DFT-r2SCAN run on YMg3 (space group Pm-3m) finished: magnetic moment per atom = 0.00 μ_B/atom
DFT-r2SCAN run on Ge4P3H7 (space group P1) finished: magnetic moment per atom = 0.00 μ_B/atom
DFT-r2SCAN run on B3O4F (space group Pna21) finished: magnetic moment per atom = 0.00 μ_B/atom
DFT-r2SCAN run on AgInSeS (space group I212121) finished: magnetic moment per atom = 0.00 μ_B/atom
r2SCAN0 run on LiBaAlF6 (space group F-43m) finished: magnetic moment per atom = 0.00 μ_B/atom
DFT-r2SCAN run on LiCoBO3 (space group Cc) finished: magnetic moment per atom = 0.00 μ_B/atom
DFT-r2SCAN run on Nb2CuGa3 (space group P63/mmc) finished: magnetic moment per atom = 0.00 μ_B/atom
DFT-r2SCAN run on TlTaF6 (space group R-3) finished: magnetic moment per atom = 0.00 μ_B/atom
r2SCAN+D4 run on Ir3Ge7-type Mo3Sb7 finished: magnetic moment per atom = 0.00 μ_B/atom
DFT-r2SCAN run on fresnoite-type Ba2TiGe2O8 (space group P4bm) finished: magnetic moment per atom = 0.00 μ_B/atom
DFT-r2SCAN run on Ti2Nb3Al15 (space group Immm) finished: magnetic moment per atom = 0.00 μ_B/atom
r2SCAN+U run on MnFeO2 (space group I41/a) finished: magnetic moment per atom = 0.00 μ_B/atom
r2SCAN+rVV10 run on CdV2O5 (space group Pmmn) finished: magnetic moment per atom = 0.00 μ_B/atom
HSEsol run on RaTe (space group Pm-3m) finished: magnetic moment per atom = 0.00 μ_B/atom
DFT-r2SCAN run on LaCuSn2 (space group Cmcm) finished: magnetic moment per atom = 0.00 μ_B/atom
r2SCANh run on CuCo2O4 (space group I41/amd) finished: magnetic moment per atom = 0.00 μ_B/atom
r2SCAN+rVV10 run on double perovskite Pb2FeMoO6 finished: magnetic moment per atom = 0.40 μ_B/atom
DFT-HSE06 run on LiSbO3 (space group R-3) finished: magnetic moment per atom = 0.00 μ_B/atom
DFT-r2SCAN run on Mo2RuH2 (space group P3m1) finished: magnetic moment per atom = 0.00 μ_B/atom
r2SCAN+rVV10 run on Rb2ThF6 (space group P-62m) finished: magnetic moment per atom = 0.00 μ_B/atom
DFT-r2SCAN run on UGeAs (space group I4/mmm) finished: magnetic moment per atom = 0.00 μ_B/atom
DFT-r2SCAN run on Zr2Ge (space group I4/mmm) finished: magnetic moment per atom = 0.00 μ_B/atom
DFT-r2SCAN run on Cs2LiTlF6 (space group Fm-3m) finished: magnetic moment per atom = 0.00 μ_B/atom
DFT-r2SCAN run on RbRu2O5F (space group I41md) finished: magnetic moment per atom = 0.00 μ_B/atom
r2SCAN+rVV10 run on CdTeO3 (space group R-3) finished: magnetic moment per atom = 0.00 μ_B/atom
DFT-r2SCAN run on TcO2 (space group P42/mnm) finished: magnetic moment per atom = 0.00 μ_B/atom
DFT-r2SCAN run on ZnCN2 (space group R-3m) finished: magnetic moment per atom = 0.00 μ_B/atom
r2SCAN+U+rVV10 run on W2HBr5 (space group Amm2) finished: magnetic moment per atom = 0.00 μ_B/atom
r2SCAN+rVV10 run on VO(PO4) (space group C2) finished: magnetic moment per atom = 0.00 μ_B/atom
HSEsol run on Li5Te2I (space group R3m) finished: magnetic moment per atom = 0.00 μ_B/atom
DFT-r2SCAN run on GaO(OH) (space group Pca21) finished: magnetic moment per atom = 0.00 μ_B/atom
r2SCAN+rVV10 run on Cs2KCdCl5 (space group Pmc21) finished: magnetic moment per atom = 0.00 μ_B/atom